Simulation summary

Au₂AgSn intermetallic (space group Amm2, No. 38)
functional: r2SCAN+rVV10
density of states within about 0.2 eV of the Fermi level: 0.261 states/eV per atom

tantalum tungsten molybdenum phosphide TaWMoP₃ (space group P6̄m2, No. 187)
functional: GGA-PBEsol
volume: 14.6 Å³ per atom

GaTe, sheet, on the lattice of GaSe
functional: GGA-PBE
remark: without LO-TO splitting
top optical phonon: 295 cm⁻¹

Sb2SeTe2, sheet, +2.4% biaxial strain in its plane
functional: r2SCAN meta-GGA
electron affinity: 4.69 eV

CdCl2 (space group R-3m), +1.5% biaxial strain in the (0001) plane, other dimensions held
functional: rev-vdW-DF2
remark: without LO-TO splitting
top optical phonon: 217 cm⁻¹

tungsten nitride W₂N (space group R3̄m, No. 166)
functional: DFT-LDA
density of states within about 0.2 eV of the Fermi level: 0.545 states/eV per atom
mean Fermi velocity: 4.122 10⁵ m/s

hafnium zirconium tungsten carbide HfZr₃WC₅ (space group R3m, No. 160), uniaxially strained by -3% along [112̄0]
functional: PET-OMAD-S (machine-learned potential)
volume: 11.8 Å³ per atom

Hf₂CN (space group R3̄m, No. 166), +1% biaxial strain parallel to (0001)
functional: GGA-PBEsol
strain normal to the (0001) plane: -0.624 %

C (space group Fd-3m), -1% biaxial strain in the (111) plane
functional: GW (G₀W₀@PBE)
calculated band gap: 5.58 eV
expt.: unstrained C (diamond, Fd-3m): band gap = 5.4 eV (0 K)

Gd₃CSb (space group Pm3̄m, No. 221)
functional: GGA-PBE
volume: 24.0 Å³ per atom

ScMn6Sn3Si3 (space group P-6m2)
functional: PET-OMat-S (machine-learned potential)
shear modulus (Hill average): 77.05 GPa
Young's modulus (Hill average): 188.6 GPa
elastic constant C11: 227.0 GPa
elastic constant C12: 69.09 GPa
elastic constant C13: 57.75 GPa
elastic constant C33: 204.0 GPa

ScAl7N8 (space group P3m1)
functional: GGA-PBEsol
mean electron mass: 1.00 electron masses